{"formula": "orthorhombic Ga3AlSb2As2", "sg": "Pmm2", "case": "+3% (100) biaxial strain", "xc": "PET-OMat-S (machine-learned potential)", "volume [Å³/atom]": 28.0}